formula & system & theory & result \\
\hline
fluorite-type NiSi$_2$ & (111) in-plane biaxial strain of +1.5% & vdW-DF-C09 & DOS at the Fermi level 0.303 states/eV per atom; mean magnitude of the group velocity on the Fermi surface 6.825 10⁵ m/s; elastic strain energy 4.444 meV atom⁻¹; mean biaxial stress (tension positive) 3.557 GPa \\
fcc Cu & - & PBE+rVV10L & DOS at the Fermi level 0.304 states/eV per atom; mean magnitude of the group velocity on the Fermi surface 10.92 10⁵ m/s \\